Computed values

ZnTe (space group F-43m) by DFT-LDA => hole mass (harmonic mean over directions) 0.183 m_e [expt.: hole mass = 0.6 m_e (300 K)]
InScGaAlS6 (space group R3, #146) by GGA-PBE (remark: doubtful) => hole mass (harmonic mean over directions) 0.990 m_e
ordered MoSe0.75S1.25 (space group Cm, #8), -1.2% biaxial strain in the (100) plane by r2SCAN+rVV10 => hole mass (harmonic mean over directions) 0.875 m_e
GaS (space group R3m, #160), +2.4% uniaxial strain along [0001] by PBE+D3(BJ) => hole mass (harmonic mean over directions) 0.462 m_e, energy relative to the unstrained cell 0.906 meV/atom, uniaxial stress, positive in tension 0.740 GPa
anti-bixbyite Be3P2 by GGA-PBEsol => hole mass (harmonic mean over directions) 0.252 m_e
AgLiTaNbO6 (space group R3, #146) by GGA-PBE (remark: doubtful) => hole mass (harmonic mean over directions) 1.851 m_e
PbCdSSe (space group P3m1, #156), +1% uniaxial strain along [11-20], other dimensions held by SCAN => hole mass (harmonic mean over directions) 0.512 m_e
CuAlI4, sheet, -0.5% biaxial strain in its plane by GLLB-SC => hole mass (harmonic mean over directions) 0.673 m_e
ordered Mg0.25Zn0.75O (space group Cc, #9) by GGA-PBEsol => hole mass (harmonic mean over directions) 0.666 m_e
MoSeTe (space group P63mc, #186), at 2 GPa by MS2 => hole mass (harmonic mean over directions) 1.041 m_e
K2Zn6O7 (space group P42/mnm, #136), -0.8% biaxial strain in the (001) plane by r²SCAN (remark: doubtful) => hole mass (harmonic mean over directions) 1.424 m_e
PbZrO3 (space group Pm-3m, #221), on the lattice of PbTiO3 by optB88-vdW => hole mass (harmonic mean over directions) 0.403 m_e